* potassium rubidium bismuth fluoride K<sub>2</sub>RbBiF<sub>6</sub> in R3, no. 146: vdW-DF-cx bulk elastic modulus 33 GPa
* intermetallic Mg<sub>3</sub>IrAu<sub>2</sub> in P4/mmm, no. 123: MACE-MPA-0 (machine-learned potential) bulk elastic modulus 94 GPa
* Mo3SiGe5 in C2: PBEsol bulk elastic modulus 186 GPa
* Sc3CuO6 in P-1: SevenNet-l3i5+D3(BJ) (machine-learned potential) bulk elastic modulus 169 GPa